Calculated properties

* tetragonal Ca3Mg4Sc [P4/mmm], (110) slab, 13.4 Å thick layer: GGA-PBEsol work function 3.28 eV
* hexagonal Ni2SnTe2 [P63/mmc], two-dimensional crystal, 2-layer-thick film: rev-vdW-DF2 work function 5.08 eV
* Ti5Rh4Pt [P4/mmm], (101) surface, 8.6 Å film: r2SCAN+SOC work function 3.82 eV
* GaIn2Mg3, (010) surface slab, approximately 14 Å in thickness, {110}-oriented with respect to the parent tetragonal axes: TM work function 3.86 eV
* CuHfSi4Zr, (001) surface slab, thickness t ≈ 7 Å (ordered-cell indices), Ag substitution at the outermost Cu sites: GGA-PBEsol work function 4.35 eV
* Mg3Ga2Al, (010) film, about 7 Å thick ({001} on the underlying tetragonal axes), with Ag for the outermost Mg: PBEsol+D3(BJ) work function 4.39 eV
* tetragonal CuLa3 [P4/mmm], (110) slab, 5.1 Å thick layer: GGA-PBEsol work function 2.94 eV
* orthorhombic La2NiSn4 [Amm2], (010) slab, 9.0 Å thick layer: GGA-PBEsol work function 3.90 eV
* tetragonal BaCoGe2Rh [I-4m2], (100) slab, 6.1 Å thick layer: r2SCAN meta-GGA work function 3.33 eV
* hexagonal Ga4Ge2Sc3 [P-62m], (10-10) slab, 11.9 Å thick layer: HSE12 work function 3.49 eV
* Hf2Ti2SnS10, As substituting for S (next to 1 Sn and 2 Ti) in a sheet, 1 in 30: HSE06 hybrid DFT work function 6.35 eV
* Ru3Ir2Ni [P3m1], (11-20) surface, 8.1 Å film: HSE06 hybrid DFT work function 4.52 eV